DFT results

4H-carborundum, B$_{\mathrm{i}}$ defect, 4H polytype, charge 0, spin 1/2, about Cs symmetry, nucleus: Si with 4 C at 1.86 to 1.90 Å, 4.38 Å from the atom with the most spin, mean of 2 alike by hybrid DFT (HSE06) (remark: this charge is never the stable one; rough, as it's sensitive to the k-mesh; the isotropic part lacks core polarization) => principal ²⁹Si hyperfine value (smallest in size) -11.5 MHz, principal ²⁹Si hyperfine value (middle in size) -11.7 MHz, principal ²⁹Si hyperfine value (largest in size) -14.6 MHz
Cu2O(100) with 5.6 bridging OH per nm² (a model of copper's native oxide), reaction Ru(acac)2(CO)2 → Ru(acac)(CO)2* + acac* (Ru(acac)2(CO)2 = bis(acetylacetonato)dicarbonylruthenium), 1.43 nm² cell by rev-vdW-DF2//r2SCAN+rVV10 (remark: not checked against measurements) => reaction energy (from the separated reactants to the adsorbed products) 0.13 eV
amorphous In-Ga-Zn oxide (In:Ga:Zn = 1:3:2), Ga atom (bonded to 5 O; 3.93 Å from the defect) at an O vacancy holding two H (charge 0; as two H on metals; the missing O was bonded to 2 In, 1 Ga and 1 Zn; nearest metals In at 1.6 Å, Ga at 1.8 Å, Zn at 2.7 Å, In at 3.3 Å and Ga at 3.8 Å) by DFT (r2SCAN) (remark: such values missed their lab check; a learned potential made the glass; the structure isn't a minimum in HSE06; includes a lasting rearrangement of the glass; the sign means little, as η is near 1) => quadrupole coupling C_Q of ⁷¹Ga 20.5 MHz, field-gradient asymmetry η 0.98
diamond cubic elemental silicon (Fd-3m), (F$_{\mathrm{i}}$–C$_{\mathrm{i}}$) defect complex, Cs-symmetric defect, net charge 0 by PBEsol at r2SCAN's lattice => bond length F-Si (at the defect, 64-site cell, one k-point) 1.676 Å, mean distance from C to 2 Si neighbours (for the defect's C, 64-site cell, one k-point) 1.813 Å
amorphous In-Ga-Zn-O (In:Ga:Zn = 3:1:1), O atom (bonded to 2 In and 1 Zn at 1.91 to 2.11 Å), pristine, quenched model 4 by HSE06 on r2SCAN geometries (remark: such values missed their lab check; a learned potential made the glass) => quadrupole coupling C_Q of ¹⁷O 4.39 MHz
Si in place of one Al atom 5.7 Å below the Al-terminated NiAl(100) surface by BEEF-vdW on rescaled rev-vdW-DF2 geometries (remark: the same calculation in rev-vdW-DF2 missed its lab check on pure metals; the clean slab may be magnetic) => substitution energy (Si taken from solid Si, Al returned to solid Al) 0.43 eV
Σ19 (116)[1-10] symmetric tilt bicrystal of bcc Mo with S at the grain boundary, interstitially segregated, 1.63 solute atoms per square nanometre by LAK + Landauer transport (remark: the same calculation in r2SCAN missed its lab check on pure metals' clean boundaries; may not be converged) => specific resistance added to the clean boundary's 0.079 fΩ m², specific resistance 0.976 fΩ m², mean electron reflection probability 53.7 %, Landauer conductance per area 0.5506 ×10¹⁵ S/m²
electron-attachment-induced cleavage of vapor-phase IrH(PF$_3$)$_3$ into neutral Ir(PF$_3$)$_3$ and the atomic hydrogen anion by r2SCAN-D4//ωB97X-D3(BJ) (remark: not checked against measurements) => thermochemical threshold energy at 0 K 2.73 eV
bare, distorted (100) surface of cubic TaN, O atom (bonded to C, and to Ta of the surface; O-C 1.20 Å, O-surface Ta 2.27 Å; one of 2 alike) of intact adsorbed Mo(CO)6, θ = 0.65 nm⁻² by RPBE ΔSCF on r2SCAN+rVV10 geometries (remark: its lab check passed, but had no case like this; the thin slab distorts; the surface is metastable, as it has a lower form; the slab is probably too thin, so it may be 0.4 eV off) => core-level O 1s binding energy (from the Fermi level, calibrated to one measured line) 532.73 eV
the reaction Ru(cyclo[CCH2CH2CHCHCH2CH2CH])(CO)3* → Ru(CO)3* + cyclo[CCH2CH2CHCHCH2CH2CH]* on Ru(0001) by r2SCAN+rVV10//rev-vdW-DF2 (remark: this method puts whole depositions too far uphill; a ligand is bound by another atom than usual) => reaction energy (each species adsorbed separately) -0.48 eV
Ti_3/α-cristobalite SiO$_2$(101), F coverage 4.9 per nm², energetically preferred 3D or upright adsorption geometry by r2SCAN+rVV10 => shortest Ti-Ti distance within the cluster 2.26 Å, shortest distance to a surface F atom 2.02 Å, net Bader charge on the cluster 1.49 e, net Hirshfeld spin moment on the cluster 3.8 μB, adhesion energy against the free cluster frozen in this shape (positive if bound) 2.73 eV
amorphous In-Zn-O with In:Zn = 1:2, In atom (bonded to 6 O; 3.59 Å from the defect) at interstitial H (charge -1; as a hydroxyl; nearest metals In at 2.6 Å, Zn at 2.7 Å, In at 2.8 Å, Zn at 2.8 Å and Zn at 2.9 Å) by DFT (r2SCAN) (remark: not checked against measurements; a learned potential made the glass; metals trap two of the electrons, and in HSE06 such forms are almost never as stable as charge +1; includes a lasting rearrangement of the glass; without the cell's charged background, about 0.2 eV higher per unit of positive charge; with the core hole its sign may differ) => initial-state In 1s binding-energy shift (relative to its element's mean in the defect-free film) 0.07 eV, initial-state In 1s binding-energy shift (relative to the same atom without the defect) 0.26 eV
gaseous HfI(NMe2)3⁺, doublet, cation of: tris(dimethylamido)iodohafnium by ωB97X-D3(BJ) => largest N-Hf-N angle 114 degrees
gaseous NbMe4⁻, anion of: tetramethylniobium by ωB97M-V//ωB97X-D3(BJ) => ground-state spin multiplicity 3
amorphous In-Ga-Zn-O (In:Ga:Zn = 1:4:1), H atom (of a hydroxyl; nearest O at 0.984 and 1.87 Å; its O has Ga at 1.86 Å (which has 4 O), Zn at 1.99 Å (4 O)) at interstitial H (charge -1; as a hydroxyl; nearest metals Ga at 2.4 Å, Zn at 2.5 Å, Zn at 2.5 Å, Ga at 2.8 Å and In at 3.0 Å) by LAK on r2SCAN geometries (remark: such values missed their lab check, which had only other elements; a learned potential made the glass; it may ionize in a larger cell; metals trap two of the electrons, and in HSE06 such forms are almost never as stable as charge +1) => quadrupole coupling C_Q of ²H 0.231 MHz, field-gradient asymmetry η 0.09
gaseous NiH2⁻, doublet, anion of: nickel dihydride by ωB97X-D3(BJ) => Hirshfeld charge on the Ni atom -0.43 e, Hirshfeld charge on each H atom -0.28 e, Hirshfeld spin population on the Ni atom 1.01, Hirshfeld spin population on each H atom -0.01
Cu (Fm-3m), Ta on Cu's site at the 1/2⟨110⟩ 60° dislocation, Burgers vector 1/2⟨110⟩, line along ⟨110⟩, glide plane (111), one defect per 7.6 Å of line by DFT (PBEsol) => distance from Ta to its nearest atom (at the core) 2.53 Å, Löwdin charge of Ta (at the core) -0.56 e, distance of its best site from the core's centre 3.5 Å, excess Voronoi volume of its best site in the clean core 5.9 %
free-standing (010) slab of monoclinic (P21/c) ZrO$_2$ with 6 cation layers, bare 1×2 slab by one-shot HSE06 on r2SCAN+rVV10 orbitals and geometries (remark: not checked against measurements; the k-mesh can miss a band edge) => ionisation energy (mean of both faces) 8.91 eV, electron affinity (mean of both faces) 3.69 eV, calculated band gap (counting any surface states) 5.22 eV
gas-phase reaction TiF$_4$(C$_2$H$_4$)⁻ (weakly bound complex) → TiF$_3$(C$_2$H$_4$) + F⁻ by ωB97M-V//ωB97X-D3(BJ) (remark: not checked against measurements) => dissociation energy at 0 K 3.58 eV
gas-phase reaction GeH3(NMe2) → GeH2 + HNMe2 by transition-state theory on CCSD(T)//PBE0-D3(BJ) (remark: not checked against measurements) => log10 of the high-pressure rate constant in s⁻¹ (200 °C) -10.8, log10 of the high-pressure rate constant in s⁻¹ (300 °C) -6.6, log10 of the high-pressure rate constant in s⁻¹ (400 °C) -3.6
amorphous In-Ga-Zn-O (In:Ga:Zn = 4:2:3), O atom (bonded to 2 In, 1 Ga and 1 Zn; 2.85 Å from the defect) at an O vacancy holding one H (charge +1; as H on metal; the missing O was bonded to 1 In, 1 Ga and 2 Zn; nearest metals Ga at 1.7 Å, Zn at 2.1 Å, In at 2.5 Å, Zn at 2.8 Å and Zn at 3.5 Å) by DFT (r2SCAN) (remark: such values missed their lab check; a learned potential made the glass; the sign means little, as η is near 1) => quadrupole coupling C_Q of ¹⁷O 2.91 MHz, field-gradient asymmetry η 0.99
clean (110) surface of tungsten, reaction Hf(NMe2)4 → Hf(NMe2)3* + NMe2* (Hf(NMe2)4 = tetrakis(dimethylamido)hafnium) at a full inhibitor layer of (diethylamino)trimethylsilane (bound by SiMe3(NEt2) → SiC7H18N* + ½ H2; 2.0 per nm²), 1.48 nm² supercell by optB88-vdW//r2SCAN+rVV10 (remark: not checked against measurements; an unconfirmed saddle; its electronic state is in doubt; other bonds change too; the inhibitors move aside, over an unknown barrier) => activation barrier (from the adsorbed state) 2.27 eV
nitrided 4H-SiC/SiO$_2$ stack with (0001) and (000-1) interfaces, Si atom (bonded to 2 O at 1.61 to 1.82 Å and 2 N at 1.71 to 1.73 Å; 2.4 Å from the defect's centre; 1.6 Å into the amorphous SiO2 from the interface at the Si face (0001) of 4H-SiC) at an O vacancy (charge +2; 3.0 Å into the amorphous SiO2 from the interface at the Si face (0001) of 4H-SiC) in a stack by HSE06 ΔSCF (remark: atoms' shifts narrowly missed their lab check; one small model of the interface; the frozen core made Si's shifts 12% too large in test molecules; includes this model's interface dipole) => core-level Si 2p binding-energy shift (relative to the mean line inside the 4H-SiC without the defect) 3.80 eV
an isolated pair of neutral K and Se atoms, lowest electronic state found, classical scattering by the repulsive part of the potential, by centre-of-mass energy by scalar-relativistic LDA (remark: not checked against measurements) => momentum-transfer cross section (at 100 eV) 3.95 Å², momentum-transfer cross section (at 300 eV) 2.33 Å², momentum-transfer cross section (at 1000 eV) 1.13 Å², momentum-transfer cross section (at 3000 eV) 0.553 Å²
wurtzite BeO (P63mc), In on Be's site, charge +1 by DFT (PBEsol) (remark: from a small supercell, whose images affect the defect strongly) => distance from In to O (the 3 nearest O) 1.96 Å, stretching force constant between In and O (the 3 nearest O) 18.8 eV/Å², distance from In to O (the 4th nearest O) 1.97 Å, stretching force constant between In and O (the 4th nearest O) 17.0 eV/Å²
gas-phase ion-pair formation e⁻ + SiMe3(CH2tBu) → SiMe3⁻ + CH2tBu⁺ (rearranged) + e⁻ by ωB97M-V//ωB97X-D3(BJ) (remark: not checked against measurements) => thermochemical threshold energy at 0 K 9.30 eV
gaseous Ir(C2H4)(CO), name: carbonyl(ethylene)iridium by ωB97M-V//ωB97X-D3(BJ) (remark: not checked against measurements; unsure, as CCSD(T) disagrees) => vertical electron affinity 0.79 eV, adiabatic electron affinity 1.41 eV, anion vertical detachment energy 1.79 eV
amorphous In-Zn oxide (In:Zn = 1:1), Zn atom (neighbours O at 1.89, 1.91, 2.16 and 2.36 Å; H at 1.88 Å; nearest metal In at 3.17 Å; 1.86 Å from the defect) at an O vacancy holding one H (charge +1; as H on metal; the missing O was bonded to 1 In and 3 Zn; nearest metals Zn at 1.9 Å, In at 1.9 Å, Zn at 2.1 Å, Zn at 2.6 Å and Zn at 3.3 Å) by LAK on r2SCAN geometries (remark: such values missed their lab check; a learned potential made the glass) => quadrupole coupling C_Q of ⁶⁷Zn -31.9 MHz, field-gradient asymmetry η 0.48
reduced-density amorphous InGaZnO$_4$ (ρ = 5.53 g cm⁻³), In atom (neighbours O at 2.10, 2.11, 2.12, 2.14 and 2.23 Å; nearest metal Ga at 2.94 Å; 2.54 Å from the defect) at an O vacancy (charge +1; the missing O was bonded to 2 In, 1 Ga and 1 Zn; nearest metals Ga at 1.7 Å, Zn at 2.0 Å, In at 2.5 Å, In at 2.9 Å and Ga at 3.2 Å) by HSE06 on r2SCAN geometries (remark: a learned potential made the glass; this form is never the stable one in HSE06) => net s spin on the atom (in its PAW sphere) 0.004 electrons, net p spin on the atom (in its PAW sphere) 0.003 electrons, net d spin on the atom (in its PAW sphere) 0.004 electrons
nickel(III) fluoride (R-3) by r2SCAN+rVV10//rev-vdW-DF2 (remark: not checked against measurements; open d shells are described poorly without a U) => harmonic free energy of formation at 200 °C (from solid Ni and F2 gas at 1 bar) -1.673 eV/atom, harmonic free energy of formation at 300 °C (from solid Ni and F2 gas at 1 bar) -1.610 eV/atom, harmonic free energy of formation at 400 °C (from solid Ni and F2 gas at 1 bar) -1.548 eV/atom
wurtzite AlN with Mg on 16.7% of the cation sites and Zr on 16.7% of the cation sites, (0001) film at +2% biaxial strain, one quasi-random Al32Mg8Zr8N48 cell by DFT (PBEsol) (remark: not checked against measurements) => lattice constant a 3.316 Å, lattice constant c 4.905 Å
one In atom on free-standing monolayer 1T-PtSe2 with one Se vacancy in the upper face by r2SCAN+rVV10 (remark: this method missed its lab check; may not be converged) => binding energy (at its deepest site, against the free atom, positive if bound) 3.10 eV, energy relative to bulk In (at its deepest site) -0.46 eV, energy relative to an adatom on the pristine sheet (at its deepest site) -1.37 eV